Formula	Symmetry	System	Theory	Result
Ac2NiMnO6	Fm-3m	-	r2SCAN+U fit to orders, mean field	MFA Curie temperature from a fit to different magnetic orderings 531 K
rhombohedral La2NiMnO6	R-3	transition: Curie	r2SCAN+U fit to orders, mean field	MFA Curie temperature from a fit to different magnetic orderings 381 K
rhombohedral Rb3Cr4F12	R-3m	-	r2SCAN+U fit to orders, mean field	MFA Curie temperature from a fit to different magnetic orderings 193 K
VOBr	R-3m	transition: Curie	r2SCAN+rVV10 fit to orders, mean field	MFA Curie temperature from a fit to different magnetic orderings 46 K
monoclinic Co3Fe6Ga3O16	Pm	transition: Curie	r2SCAN+U fit to orders	MFA Curie temperature from a fit to different magnetic orderings 266 K; Curie–Weiss temperature Θ_CW from exchange parameters fitted to magnetic orderings -49 K; magnon band width W_mag (fit to spin configurations) 93 meV; D_sw (energy-mapping method) 32 meV Å²
tetragonal Rb2NaMnF6	I4/mmm	-	r2SCAN+U fit to orders, mean field	MFA Curie temperature from a fit to different magnetic orderings 1 K
cubic RbPdCrF6	F-43m	transition: Curie	r2SCAN fit to orders, mean field	MFA Curie temperature from a fit to different magnetic orderings 225 K
VOF	Cm	transition: Curie	r2SCAN+U fit to orders, mean field	MFA Curie temperature from a fit to different magnetic orderings 399 K
Ac2CoMnO6	C2/m	transition: Curie	r2SCAN+U fit to orders, mean field	MFA Curie temperature from a fit to different magnetic orderings 473 K
monoclinic RbTl2Cr3Se6	C2/m	-	r2SCAN fit to orders, mean field	MFA Curie temperature from a fit to different magnetic orderings 320 K
rhombohedral NaMnCl4	R-3	transition: Curie	r2SCAN+U fit to orders, mean field	MFA Curie temperature from a fit to different magnetic orderings 121 K
rhombohedral TlFe2CrO6	R3	transition: Curie	r2SCAN+U fit to orders, mean field	MFA Curie temperature from a fit to different magnetic orderings 676 K
rhombohedral CdCoTc2O6	R3	transition: Curie	r2SCAN+U fit to orders, mean field	MFA Curie temperature from a fit to different magnetic orderings 721 K
orthorhombic NbVO4	P212121	transition: Curie	r2SCAN+rVV10 fit to orders	MFA Curie temperature from a fit to different magnetic orderings 290 K; Curie–Weiss temperature Θ_CW from exchange parameters fitted to magnetic orderings 290 K; magnon band width W_mag (fit to spin configurations) 135 meV; D_sw (energy-mapping method) 203 meV Å²
monoclinic RbCr5Te2Se6	C2/m	-	r2SCAN fit to orders, mean field	MFA Curie temperature from a fit to different magnetic orderings 300 K
orthorhombic V2O3F	Amm2	-	r2SCAN+U fit to orders, mean field	MFA Curie temperature from a fit to different magnetic orderings 310 K